Simulation summary

LiEuPSe4 (Ama2) by r2SCAN+rVV10 => volume per atom 25 A^3/atom
SrNiSi (#198) by r2SCAN => d$_{NN}$(Ni–Si) 2.26 Å, d$_{NN}$(Sr–Ni) 2.91 Å
LaMg$_9$Zn$_3$ (#12) by r2SCAN => lanthanum electric field gradient (V$_{zz}$) -2.47 ×10²¹ V/m², η of the EFG at La 0.05, absolute value of eQV_zz/h at the lanthanum nucleus 12.3 MHz, highest zero-field quadrupole resonance frequency of the La nuclei 2.64 MHz
Hf$_2$PtCu (#11) by r2SCAN => C44 89.9 GPa, C55 38.3 GPa, C66 95.4 GPa, C15 40.6 GPa, C25 -9.0 GPa, C35 -11.3 GPa
Nd$_2$Ni$_5$B$_4$ (#12) by r2SCAN => real part of the relative permittivity at 633 nm -1.7, imaginary part of the relative permittivity at 633 nm 17
MgRh$_3$Zn$_2$ (#123) by r2SCAN => d$_{NN}$(Rh–Zn) 2.58 Å, d$_{NN}$(Mg–Rh) 2.67 Å
C$_{13}$H$_{15}$Cl$_2$NO$_3$Ru (#2) by r2SCAN+rVV10 => conduction-band effective mass at 14° from the a axis 6.1 m₀, m$_e$* at 13° from the (010) plane normal 11 m₀, electron effective mass at 3° from the normal to the ab plane 23 m₀
InNpBr$_4$ (#15) by r2SCAN+U => occupation n_5s per In atom 1.9, In 5s-band center vs. VBM (occupied states) -2.30 eV, occupation n_5p per In atom 0.8, occupation n_6d per Np atom 1.7, occupation n_5f per Np atom 4.2, Np 5f-band center vs. VBM (occupied states) -0.44 eV
B12 Sr1 Y1 (P4/mmm) by r2SCAN => mean net atomic charge of Sr from Bader analysis 1.51 e, mean net atomic charge of Y from Bader analysis 1.96 e, mean net atomic charge of B from Bader analysis -0.29 e
C$_{10}$H$_{12}$N$_2$ (#14) by r2SCAN+rVV10 shifted to the HSE06 gap => b-axis refractive index at 589 nm 1.70, refractive index at 589 nm for light polarized at 3° to a 1.76, refractive index n for 589 nm light polarised almost normal to the a–b plane 1.90
Zr$_6$FeIn$_2$ (#189) by r2SCAN => net spin moment 0.0 μ_B/atom
Ba$_3$Rh$_2$HfO$_9$ (#164) by r2SCAN => avg. Bader vol. (Ba) 20.9 Å3, avg. Bader vol. (Rh) 10.6 Å3, avg. Bader vol. (Hf) 9.7 Å3, avg. Bader vol. (O) 11.9 Å3